Calculated properties

Within GGA-PBEsol, the (110) face of Cr5Ir (space group P4/mmm) (film thickness 6.0 Å) (remark: doubtful) is found to have a work function of 5.06 eV.
The (101) surface of TbTi2Ga4 (space group I4/mmm) (4.2 Å film) was studied in GGA-PBEsol, where its density of states within about 0.2 eV of the Fermi level equals 1.861 states/eV per atom, its spin polarisation near the Fermi level equals -45.20 % and its largest spin moment on one atom equals 5.960 μB.
AuCoSn4 (space group P4/mmm) was studied in BLYP, where its volume equals 25.0 Å³/atom.
Within r2SCAN meta-GGA, Ba3In7Mg2 (space group R-3m) is found to have a volume of 29.5 Å³/atom.
A substitutional B impurity at the C site (BC) (next to 4 Si) in C5Si2Ta2Ti (space group P3m1) (1 in every 15 substituted) was studied in HSE06 hybrid DFT, where its substitution energy equals 0.78 eV.
The (100) surface of CdSnWO6 (space group P42nm) (9.7 Å film) was studied in GAM, where its electron affinity equals 5.00 eV.
Within r2SCAN meta-GGA, a substitutional Co impurity at the Cu site (CoCu) (7-fold site) in Al2Cu4HfSr (space group P-6m2) (1 in every 16 substituted) is found to have a lattice constant a of 4.243 Å, a lattice constant c of 9.060 Å, a mean distance from the doped site to its 7 nearest neighbours of 2.537 Å and a change in volume per atom of -0.166 %.
Al2BaSr (space group Cmcm) was studied in mBEEF (remark: doubtful: it includes the strain energy of another functional's geometry), where its formation energy equals -0.28 eV/atom.
The (010) face of Ca6SeTe5 (space group C2/m) (film thickness 13.2 Å) was studied in HISS, where its computed band gap equals 2.55 eV.
An isolated sheet of Mn2S6Ti (space group C2/m) (1 ML) was studied in r2SCAN+rVV10, where its net magnetic moment equals 0.67 μB/atom.
Within vdW-DF2, C2NbV2 (space group R-3m) (remark: doubtful: it includes the strain energy of another functional's geometry) is found to have a formation energy of -0.44 eV/atom.
The (001) face of CoY3 (space group Pnma) (film thickness 12.3 Å) was studied in GGA-PBEsol, where its density of states within about 0.2 eV of the Fermi level equals 1.349 states/eV per atom.
The (100) face of SSe4Sr5 (space group I4/mmm) (film thickness 6.5 Å) was studied in PET-OMat-S (machine-learned potential), where its surface energy equals 0.76 J/m2.
Within optB88-vdW, a neutral Zr vacancy (VZr) in vacancy-ordered double perovskite Cl6Cs2Zr (36-atom cell, μi = μi(pure element)) (remark: doubtful: it includes the strain energy of another functional's geometry) is found to have a formation energy of 12.69 eV.
Within r2SCAN meta-GGA, a substitutional S impurity at the As site (SAs) in AsCuTe3 (space group P21) (1 in every 8 substituted) is found to have a lattice constant a of 4.152 Å, a lattice constant b of 7.448 Å, a lattice constant c of 9.808 Å, a mean distance from the doped site to its 6 nearest neighbours of 3.221 Å and a change in volume per atom of 4.022 %.
Co3OsV4 (space group Im-3m) was studied in DFT-LDA, where its transverse speed of sound in a polycrystal equals 2.646 km/s and its elastic Debye temperature equals 390.2 K.
A sheet of CoO8Cl2 (space group R-3) (2 layers) was studied in r2SCAN+rVV10, where its mean distance to the nearest neighbour equals 1.499 Å, its height between the outermost atoms equals 13.32 Å and its mean spacing of the layers equals 7.031 Å.
Within HSEsol, the (100) face of GdLiO2 (space group Pnma) (film thickness 11.3 Å) is found to have a computed band gap of 4.66 eV.
The (10-10) surface of Ca3Pd2Ga3Ge (space group P-62m) (18.8 Å film) was studied in r2SCAN+SOC (remark: doubtful: it includes the strain energy of another functional's geometry), where its surface energy equals 0.97 J/m2.
The (11-20) face of C2Nb4SSn (space group P-6m2) (film thickness 6.5 Å) was studied in HISS, where its computed band gap equals 0.00 eV.
FeSi2 (space group P4/mmm) was studied in DFT-LDA, where its density of states within about 0.4 eV of the Fermi level equals 0.411 states/eV per atom.
A neutral Au vacancy (VAu) in AuBaGdSe3 (space group Cmcm) (36-atom cell, μi = μi(pure element)) was studied in PET-OMat-S (machine-learned potential), where its formation energy equals 0.15 eV.
The (010) face of BiLa3NP (space group P21/m) (film thickness 8.6 Å) was studied in vdW-DF-cx, where its electron affinity equals 2.03 eV.
The (001) face of Mo2V (space group I4/mmm) (film thickness 18.4 Å) was studied in HSE06 hybrid DFT, where its density of states within about 0.2 eV of the Fermi level equals 0.800 states/eV per atom.